formula & case & functional & remark & result \\
\hline
amorphous Si3N4 with 4.3 NH2 and 4.3 NH per nm² & reaction N-H* + MoO2Cl2 → N-MoO2Cl* + HCl at a full inhibitor layer of benzotriazole (bound by benzotriazole + NH2* → C6H4N3* + NH3; 3.4 per nm²), less one molecule per cell,, 1.16 nm² cell, gas at 10 Pa & transition-state theory on rev-vdW-DF2//r²SCAN+rVV10 & not checked against measurements; its edge-sharing tetrahedra may be unusually reactive; one patch of a glass that a learned potential made; the slab has a lower form; with estimated vibrations & log10 of the net rate per site in s⁻¹ at 250 °C, ignoring competing reactions -5.7; log10 of the net rate per site in s⁻¹ at 400 °C, ignoring competing reactions -4.5; log10 of the net rate per site in s⁻¹ at 550 °C, ignoring competing reactions -3.7 \\
beta-Ga2O3 (010) (clean surface) & C atom (in C5HF6O2; bonded to 3 F and C; C-F 1.33 to 1.35 Å, C-C 1.56 Å) of reacted hexafluoroacetylacetone (enol) (split into C5HF6O2 (on Ga and O) and H (on O)), coverage 0.73 per nm² & r²SCAN ΔSCF on r²SCAN+rVV10 geometries & its lab check passed, but had no case like this; the surface is metastable, as it has a lower form; other products may be lower & C 1s core ionization energy (relative to the vacuum level of the surface with no adsorbate, calibrated using one experimental peak) 297.45 eV \\
Ga-Zn-O in the amorphous phase (Ga:Zn at. ratio 1:1) & O atom (neighbours Ga at 1.83 Å (which has 4 O), Zn at 2.00 Å (4 O), Zn at 2.04 Å (4 O), Ga at 2.21 Å (4 O); 3.37 Å from the defect) at an O vacancy (charge +1; the missing O was bonded to 2 Ga and 1 Zn; nearest metals Ga at 1.8 Å, Zn at 2.0 Å, Ga at 2.7 Å, Ga at 3.5 Å and Ga at 3.6 Å) & LAK on r²SCAN geometries & not checked against measurements; a learned potential made the glass; this form is never the stable one in HSE06 & contact hyperfine parameter for O-17 -43.0 MHz; principal ¹⁷O hyperfine coupling constant of smallest magnitude -34.8 MHz; ¹⁷O hyperfine tensor eigenvalue of second-largest magnitude -35.1 MHz; principal ¹⁷O hyperfine coupling constant of largest magnitude -59.1 MHz \\
gas-phase negative ion formation via e⁻ + SiF2 → SiF⁻ + F & - & r²SCAN-D4//ωB97X-D3(BJ) & not checked against measurements & 0 K thermochemical threshold energy 5.49 eV \\